First-principles data

- cubic Y2O3 [Ia-3], F on O's site next to Hf on Y's site, charge -1, spin 1/2, on the Y site with 6 O at a mean 2.28 Å, about C1 symmetry, nucleus: Y with 6 O at 2.23 to 2.36 Å, 3.76 Å from the atom with the most spin: hybrid DFT (HSE06) (remark: hardly checked against measurements for such a metal; the orbital term is left out, and may be large; the isotropic part lacks core polarization) A_iso(⁸⁹Y) -17.7 MHz, A_dip(⁸⁹Y) (A∥ = A_iso + 2A_dip) -2.49 MHz